Calculated properties

SrBi2O6 (P-31m), +1.5% uniaxial strain along [0001] by MACE-MPA-0 (machine-learned potential) → lowest optical phonon at the zone centre (negative if imaginary) 80.05 cm⁻¹
MoSe<sub>2</sub> (molybdenum(IV) selenide), nanosheet, biaxial in-plane strain ε = +1% by DFT (PBEsol) → lowest optical phonon at the zone centre (negative if imaginary) 167.0 cm⁻¹
Ru<sub>3</sub>O<sub>4</sub> (No. 227) by CHGNet 0.3.0 (machine-learned potential) → lowest optical phonon at the zone centre (negative if imaginary) -99.11 cm⁻¹
MgZnSe2 (P63mc), +3.6% biaxial strain in the (0001) plane by DFT (PBE) → lowest optical phonon at the zone centre (negative if imaginary) 42.14 cm⁻¹